DFT results

orthorhombic Pd5Ag3 [Cmmm, orthorhombic], +0.8% uniaxial strain along [010]
functional: SCAN
electronic DOS in a window of about ±0.2 eV centered on the Fermi energy: 0.760 states/eV per atom

CsNa2LaI6 [R3]
functional: TPSS
remark: doubtful
m_h* (harmonic average over directions): 1.867 m_0

monoclinic Co2SbAsS2 [P21, monoclinic]
functional: DFT-HSE06
remark: without LO-TO splitting
highest Γ-point phonon frequency: 407 cm^-1

cubic SnCoGe [F-43m, cubic]
functional: DFT (LDA)
remark: doubtful
Fermi velocity averaged over the Fermi surface: 6.048 10⁵ m/s

orthorhombic InAl3PSb3 [Pmm2, orthorhombic]
functional: DFT-PBEsol
m_h* (harmonic average over directions): 0.155 m_0
Hill shear modulus: 28.62 GPa
Young's modulus (Voigt–Reuss–Hill average): 73.53 GPa
Hill-averaged Poisson ratio: 0.285
empirical Vickers hardness estimate: 4.322 GPa

trigonal MoNb2AlC2 [P3m1, trigonal]
functional: DFT-r2SCAN
calculated density: 7.038 g/cc
average nearest-neighbor distance: 2.278 angstrom
unit-cell parameter a: 3.084 angstrom
lattice parameter c: 19.06 angstrom
mean first-shell distance at the Mo site: 2.169 angstrom

AgIn3 [P4/mmm]
functional: DFT-PBEsol
c-axis resistivity–mean free path product: 11.93 10⁻¹⁶ Ω m²

rock salt PbSe, +6.75% shear strain between [110] and [001]
functional: rVV10
lowest Γ-point phonon frequency excluding acoustic modes (imaginary reported as negative): 17.92 cm^-1

ZrTi2ZnIn2 [I4/mmm]
functional: HSE03
computed E_g: 0.00 eV

AgHg2AlTe4 [I-42m], at 3 GPa
functional: PET-OMat-S (machine-learned potential)
remark: without LO-TO splitting
highest Γ-point phonon frequency: 312 cm^-1

CaPdAl6 [P4/mmm], -2.4% biaxial strain in the (001) plane, other dimensions held
functional: MACE-MPA-0 (machine-learned potential)
lowest Γ-point phonon frequency excluding acoustic modes (imaginary reported as negative): 103.9 cm^-1

tetragonal Y2SbO2 [I4/mmm, tetragonal]
functional: OFR2
electronic DOS in a window of about ±0.2 eV centered on the Fermi energy: 0.134 states/eV per atom

SrBiS2Cl [C2/m]
functional: DD-RSH-CAM+SOC
computed smallest direct gap: 2.914 eV

trigonal SrRuTeO6 [P312, trigonal]
functional: DFT-r2SCAN
ΔH_f: -1.71 eV per atom

orthorhombic Mn4ZnAl [Cmmm, orthorhombic]
functional: DFT-HSE06
lowest Γ-point phonon frequency excluding acoustic modes (imaginary reported as negative): 187.0 cm^-1

monoclinic Lu2Ti2O7 [C2/m, monoclinic]
functional: DFT-HSE06
computed smallest direct gap: 5.653 eV